## TcRbCsF6 (#163)
r2SCAN results
saturation magnetization: 0.18 T

## PaEr2Rb2S6 (#12)
r2SCAN+rVV10 results
magnetic moment at the protactinium sites with 4f moments omitted: 0.91 Bohr magnetons

## cobalt(II) fluoride (#62)
r2SCAN+U results
me* along b: 12 m_0
c-axis electron effective mass: 24 m_0

## LaCaTe2 (#123)
r2SCAN+rVV10 results
colour parameter L*: 41
CIELAB red-green coordinate a*: 2
colour coordinate b*: -16
C*: 16